DFT results

We ran r²SCAN on a Ga atom (bonded to 4 O; 3.80 Å from the defect) at interstitial H (charge -1; as H on metal; nearest metals Zn at 1.7 Å, Zn at 1.8 Å, In at 3.1 Å, In at 3.4 Å and Zn at 3.7 Å) in InGaZnO4 (amorphous, low density, 5.24 g/cm³) (remark: not checked against measurements; a learned potential made the glass; the structure isn't a minimum in HSE06; usually not the lowest form at this charge; includes a lasting rearrangement of the glass; without the cell's charged background, about 0.2 eV higher per unit of positive charge; with the core hole its sign may differ) and found that its Ga 1s XPS binding energy shift (initial-state approximation) referenced to the mean of all Ga sites in the defect-free film is -0.11 eV and its initial-state chemical shift of the Ga 1s XPS binding energy from the same atom's defect-free value is -0.10 eV.
We ran r²SCAN on a Ga atom (bonded to 4 O; 2.78 Å from the defect) at an O vacancy holding two H (charge +2; as one H on metal and a hydroxyl; the missing O was bonded to 3 Ga; nearest metals Ga at 1.8 Å, Ga at 1.9 Å, Ga at 2.2 Å, Ga at 2.8 Å and Ga at 2.9 Å) in glassy Ga2O3 (remark: not checked against measurements; a learned potential made the glass; without the cell's charged background, about 0.2 eV higher per unit of positive charge; with the core hole its sign may differ) and found that its Ga 1s XPS binding energy shift (initial-state approximation) referenced to the mean of all Ga sites in the defect-free film is -0.07 eV and its initial-state chemical shift of the Ga 1s XPS binding energy from the same atom's defect-free value is 0.11 eV.
We ran r²SCAN on a Ga atom (bonded to 5 O; 3.72 Å from the defect) at an O vacancy holding two H (charge +2; as one H on metal and a hydroxyl; the missing O was bonded to 1 In and 2 Ga; nearest metals Ga at 1.8 Å, In at 2.1 Å, Ga at 2.2 Å, In at 3.3 Å and Ga at 3.6 Å) in amorphous In-Ga oxide (In:Ga = 1:2) (remark: not checked against measurements; a learned potential made the glass; the structure isn't a minimum in HSE06; without the cell's charged background, about 0.2 eV higher per unit of positive charge; with the core hole its sign may differ) and found that its Ga 1s XPS binding energy shift (initial-state approximation) referenced to the mean of all Ga sites in the defect-free film is 0.03 eV and its initial-state chemical shift of the Ga 1s XPS binding energy from the same atom's defect-free value is 0.03 eV.
When a Ga atom (bonded to 5 O; to 4 O without the defect; 2.46 Å from the defect) at interstitial H (charge +1; as a hydroxyl; nearest metals Zn at 2.4 Å, Ga at 2.4 Å, Ga at 2.5 Å, Ga at 2.5 Å and Zn at 2.6 Å) in amorphous In-Ga-Zn oxide (In:Ga:Zn = 1:3:6) is calculated with r²SCAN (remark: not checked against measurements; a learned potential made the glass; includes a lasting rearrangement of the glass; without the cell's charged background, about 0.2 eV higher per unit of positive charge; with the core hole its sign may differ), the Ga 1s XPS binding energy shift (initial-state approximation) referenced to the mean of all Ga sites in the defect-free film is -0.13 eV and the initial-state chemical shift of the Ga 1s XPS binding energy from the same atom's defect-free value is -0.18 eV.